Simulation summary

formula & system & functional & remark & ⁷¹Ga QCC (C_Q) [MHz] \\
\hline
Ga-Zn-O in the amorphous phase (Ga:Zn at. ratio 2:1) & Ga atom (bonded to 4 O; 3.09 Å from the defect) at an O vacancy holding one H (charge -1; as H on metal; the missing O was bonded to 3 Ga; nearest metals Ga at 1.7 Å, Ga at 1.8 Å, Ga at 2.2 Å, Zn at 2.9 Å and Ga at 3.1 Å) & HSE06 on r2SCAN geometries & such values missed their lab check; a learned potential made the glass; metals trap two of the electrons & -8.9 \\
In-Ga-O in the amorphous phase (In:Ga at. ratio 1:5) & Ga atom (bonded to 5 O; 2.47 Å from the defect) at interstitial H (charge +1; as a hydroxyl; nearest metals Ga at 2.3 Å, Ga at 2.5 Å, Ga at 2.5 Å, Ga at 2.7 Å and Ga at 3.2 Å) & HSE06 on r2SCAN geometries & such values missed their lab check; a learned potential made the glass; the sign means little, as η is near 1 & 16.2 \\
Ga-Zn-O in the amorphous phase (Ga:Zn at. ratio 5:1) & Ga atom (bonded to 4 O; 2.73 Å from the defect) at interstitial H (charge -1; as a hydroxyl; nearest metals Ga at 2.4 Å, Zn at 2.5 Å, Zn at 2.5 Å, Ga at 2.6 Å and Ga at 2.7 Å) & HSE06 on r2SCAN geometries & such values missed their lab check; a learned potential made the glass; metals trap two of the electrons; includes a lasting rearrangement of the glass & 15.0 \\
Ga-Zn-O in the amorphous phase (Ga:Zn at. ratio 1:1) & Ga atom (bonded to 4 O and 1 H; to 5 O without the defect; 2.10 Å from the defect) at an O vacancy holding one H (charge +1; as H on metal; the missing O was bonded to 2 Ga and 2 Zn; nearest metals Ga at 1.8 Å, Ga at 2.1 Å, Zn at 2.4 Å, Zn at 2.4 Å and Zn at 3.5 Å) & LAK on r2SCAN geometries & such values missed their lab check; a learned potential made the glass; the sign means little, as η is near 1 & -34.4 \\